Simulation summary

## tungstenite (tungsten disulphide) [P6_3/mmc], tungsten–sulfur divacancy, 2H stacking, cell parameters taken from experiment, defect charge 0
r²SCAN results
remark: such values missed their lab check, which had only other elements
initial-state ΔBE(S 2p) vs. defect-free crystal (single atom at r = 0.1 Å from defect center): 0.28 eV
initial-state W 4f BE shift vs. the perfect crystal (avg. of 2 atoms, 2.2 Å from defect center): 0.23 eV
initial-state S 2p BE shift vs. the perfect crystal (avg. of 4 atoms, 3.1 Å from defect center): -0.87 eV
initial-state S 2p BE shift vs. the perfect crystal (avg. of 4 atoms, 3.5 Å from defect center): 0.08 eV
initial-state S 2p BE shift vs. the perfect crystal (avg. of 4 atoms, 4.0 Å from defect center): 0.29 eV
initial-state ΔBE(W 4f) vs. defect-free crystal (single atom at r = 4.2 Å from defect center): 0.18 eV

## dissociative electron attachment to gas-phase RuO2Br yielding RuO2⁻ + Br
r2SCAN-D4//ωB97X-D3(BJ) results
remark: not checked against measurements
Eth (thermochemical, 0 K): 1.03 eV

## isolated neutral Ge–Tc diatomic system, most stable electronic state found, E = 0 for the dissociated atoms
scalar-relativistic LDA results
remark: not checked against measurements
interaction energy at a separation of 1.3 Å: 35.87 eV
interaction energy at a separation of 1.4 Å: 21.14 eV
interaction energy at a separation of 1.5 Å: 11.51 eV
interaction energy at a separation of 1.6 Å: 4.990 eV
interaction energy at a separation of 1.8 Å: -1.815 eV
interaction energy at a separation of 2 Å: -4.284 eV

## perovskite SrTiO3 with 4 Sn for Ti in 8 formula units, one quasi-random cell, stress-free, space group Cc, pseudocubic axes a ≤ b ≤ c, single domain at 0 K and fixed strain
GGA-PBEsol results
remark: the same calculation in r2SCAN+rVV10 missed its lab check; the cell is polar, so this may be a frozen ferroelectric's response; its symmetry isn't settled; omits the quantum motion that keeps real SrTiO3 non-polar
minimum principal static relative permittivity: 33.0
intermediate principal static dielectric constant: 41.4
maximum principal static relative permittivity: 71.6

## amorphous In-Ga-Zn oxide (In:Ga:Zn = 1:1:2), Zn atom (bonded to 4 O; 3.43 Å from the defect) at interstitial H (charge -1; as H on metal; nearest metals Zn at 1.7 Å, In at 1.9 Å, Zn at 2.7 Å, Ga at 2.9 Å and Zn at 3.4 Å)
r²SCAN results
remark: such values missed their lab check; a learned potential made the glass; usually not the lowest form at this charge; includes a lasting rearrangement of the glass
C_Q (e²qQ/h) of ⁶⁷Zn: 20.4 MHz
EFG asymmetry parameter η: 0.75

## Lu-doped layered hexagonal GaN (25% of cation sites, layers held flat), cell and ions relaxed to zero stress, single Ga36Lu12N48 SQS cell
GGA-PBEsol results
remark: not checked against measurements
energy relative to the wurtzite-type (B4) structure: 275.8 meV per formula unit

## aqueous conversion of [Sn(HO2)(OH)4(H2O)]⁻ (octahedral, singlet, ligand bound by 1 O, protonated at O) to [Sn(HO2)(OH)4]⁻ (trigonal bipyramidal, singlet, ligand bound by 1 O, protonated at O), balanced by liquid water; ligand, in any protonation state: peroxide
r2SCAN-D4/SMD//B3LYP-D4 with no outer waters results
remark: not checked against measurements
ΔG° at 25 °C: 3.1 kJ/mol

## α-cristobalite SiO2 (101) with silanol number αOH = 4.9 nm⁻² (single silanols), O atom (in C8H21HfN2O2; bonded to C and Hf) of the adsorbed product of the step O-Hf(NEtMe)3* + glycol → O-Hf(NEtMe)2(OCH2CH2OH)* + HNEtMe (earlier: Hf(NEtMe)4 binds at O-H and loses NEtMe as HNEtMe), coverage = 0.61/nm2
r2SCAN ΔSCF on r2SCAN+rVV10 geometries results
remark: its lab check passed, but had no case like this; the product may have lower forms
O 1s core-level binding energy (CLBE, from the surface's pre-adsorption vacuum level, aligned to one measured peak): 536.96 eV
binding energy offset of the oxygen 1s photoemission peak from the substrate's own peak: -1.01 eV
initial-state term of ΔEB(O 1s) relative to the substrate line: -0.49 eV
final-state relaxation term in BE(O 1s) − BE(substrate O 1s): -0.52 eV